Computed values

[ωB97M-V//ωB97X-D3(BJ)] the gas-phase dissociation ZrO(OH)⁺ → Zr(OH) + O⁺ (remark: not checked against measurements): ΔE_diss(0 K) = 14.69 eV
[ωB97M-V//ωB97X-D3(BJ)] gas-phase dissociation Al(O2CH)2⁻ (rearranged) → Al(O2CH)⁻ (rearranged) + O2CH (remark: not checked against measurements): ΔE_diss(0 K) = 5.44 eV
[ωB97M-V//ωB97X-D3(BJ)] MoFCl4⁺ + Cl dissociation pathway of isolated MoFCl5⁺ (remark: not checked against measurements): ΔE_diss(0 K) = 0.44 eV
[ωB97M-V//ωB97X-D3(BJ)] gas-phase dissociation InEt(hmds)⁻ → InEt + hmds⁻, hmds: bis(trimethylsilyl)amido (remark: not checked against measurements): ΔE_diss(0 K) = 1.42 eV
[ωB97M-V//ωB97X-D3(BJ)] the gas-phase dissociation TaOI⁺ → TaO + I⁺ (remark: not checked against measurements; includes a large, rough spin-orbit shift): ΔE_diss(0 K) = 5.32 eV
[ωB97M-V//ωB97X-D3(BJ)] gas-phase dissociation SiHEt2⁺ → SiEt2⁺ + H (remark: not checked against measurements): ΔE_diss(0 K) = 3.86 eV
[ωB97M-V//ωB97X-D3(BJ)] loss of NH3 from gas-phase AlH2(NH3)⁺ to form AlH2⁺ (remark: not checked against measurements): ΔE_diss(0 K) = 2.51 eV
[ωB97M-V//ωB97X-D3(BJ)] gas-phase dissociation SiF2(OtBu)⁺ → SiF(OtBu) + F⁺ (remark: not checked against measurements): ΔE_diss(0 K) = 14.43 eV
[ωB97M-V//ωB97X-D3(BJ)] gas-phase dissociation Nb(NtBu)H2⁻ → Nb(NtBu)H + H⁻ (remark: not checked against measurements): ΔE_diss(0 K) = 3.38 eV
[ωB97M-V//ωB97X-D3(BJ)] gas-phase dissociation Hf(NMe2)2(OMe)⁺ → Hf(NMe2)(OMe) + NMe2⁺ (remark: not checked against measurements; a ground state's spin is unsure; the ion is taken intact, though it has a lower isomer): ΔE_diss(0 K) = 7.00 eV
[ωB97M-V//ωB97X-D3(BJ)] dissociation of WOCl4(AsH3)⁻ into WOCl3(AsH3) and Cl⁻ in the gas phase (remark: not checked against measurements; far from the other functionals): ΔE_diss(0 K) = 2.52 eV
[ωB97M-V//ωB97X-D3(BJ)] dissociation of AsO2H⁻ into AsO2 and H⁻ in the gas phase (remark: not checked against measurements): ΔE_diss(0 K) = 3.77 eV
[ωB97M-V//ωB97X-D3(BJ)] gas-phase dissociation SiCpCl3⁺ → SiCpCl2 + Cl⁺ (remark: not checked against measurements): ΔE_diss(0 K) = 9.43 eV
[ωB97M-V//ωB97X-D3(BJ)] gas-phase dissociation GaH2(SMe)⁻ → GaH2⁻ + SMe (remark: not checked against measurements): ΔE_diss(0 K) = 2.70 eV
[ωB97M-V//ωB97X-D3(BJ)] the gas-phase dissociation XeF⁺ → Xe + F⁺ (remark: not checked against measurements): ΔE_diss(0 K) = 7.21 eV
[ωB97M-V//ωB97X-D3(BJ)] gas-phase dissociation Rh(C5Me5)(cod)⁺ → Rh(cod) + C5Me5⁺, cod: 1,5-cyclooctadiene (remark: not checked against measurements): ΔE_diss(0 K) = 4.80 eV
[ωB97M-V//ωB97X-D3(BJ)] gas-phase dissociation RhCp(CO)2⁻ → Rh(CO)2⁻ + Cp (remark: not checked against measurements): ΔE_diss(0 K) = 2.37 eV
[ωB97M-V//ωB97X-D3(BJ)] the gas-phase dissociation HfI(NMe2)3⁻ → Hf(NMe2)3 + I⁻ (remark: not checked against measurements; the ion is at best metastable; a dipole-bound anion wouldn't show in this basis): ΔE_diss(0 K) = 1.11 eV
[ωB97M-V//ωB97X-D3(BJ)] gas-phase reaction Sn(OH)4⁻ → Sn(OH)3 + OH⁻ (remark: not checked against measurements): ΔE_diss(0 K) = 3.09 eV
[ωB97M-V//ωB97X-D3(BJ)] gas-phase dissociation SnMe2(NMe2)⁻ → SnMe2 + NMe2⁻ (remark: not checked against measurements): ΔE_diss(0 K) = 2.79 eV
[ωB97M-V//ωB97X-D3(BJ)] the gas-phase dissociation [(AlH3)2]⁺ → AlH3⁺ + AlH3 (remark: not checked against measurements): ΔE_diss(0 K) = 2.11 eV
[ωB97M-V//ωB97X-D3(BJ)] gas-phase dissociation n-C3F7OCH3⁺ (in loosely held pieces) → C2F5⁺ + CH3OCF2, parent molecule: heptafluoropropyl methyl ether (remark: not checked against measurements): ΔE_diss(0 K) = 2.15 eV
[ωB97M-V//ωB97X-D3(BJ)] reaction TaOCl⁺(g) → TaO(g) + Cl⁺(g) (remark: not checked against measurements): ΔE_diss(0 K) = 9.32 eV
[ωB97M-V//ωB97X-D3(BJ)] breakup of the free negative ion ReO2H⁻ into Re(O)H⁻ and O fragments (remark: not checked against measurements): ΔE_diss(0 K) = 7.86 eV